Cu at the Σ3 (112)[1-10] symmetric tilt grain boundary in bcc Mo, one solute atom per 0.73 nm² by RPBE (remark: the same calculation in r2SCAN missed its lab check) => lowest segregation energy, referenced to a substitutional site in bulk Mo (negative values favour segregation) -0.28 eV